First-principles data

We ran DFT-PBEsol on rhombohedral ordered AlP0.5As0.5 (space group R3m) and found that its lowest optical phonon frequency at Γ (imaginary shown as negative) is 61.28 cm⁻¹. When cubic CaTiO3 (space group Pm-3m) (at 3 GPa) is calculated with DFT (LDA), the lowest optical phonon frequency at Γ (imaginary shown as negative) is -141.9 cm⁻¹. When orthorhombic Ta3SbO10 (space group Amm2) is calculated with PET-OMat-S (machine-learned potential), the lowest optical phonon frequency at Γ (imaginary shown as negative) is 18.55 cm⁻¹. We ran DFT (LDA) on marcasite ruthenium diphosphide and found that its lowest optical phonon frequency at Γ (imaginary shown as negative) is 193.4 cm⁻¹.